| crystal | case | method | remark | isotropic part of the zinc-67 hyperfine coupling [MHz] | axial component (A∥ − A_iso)/2 of the ⁶⁷Zn hyperfine tensor [MHz] |
|---|---|---|---|---|---|
| ZnO | Bi atom occupying a Zn lattice site, charge +2, spin 1/2, about C3v symmetry, nucleus: Zn with 4 O at 1.93 to 2.08 Å, 2.08 Å from the atom with the most spin, mean of 3 alike | PBEsol on HSE06 geometries | another electronic state than HSE06's; not a gapped ground state in this method; the isotropic part lacks core polarization | -2.24 | 0.19 |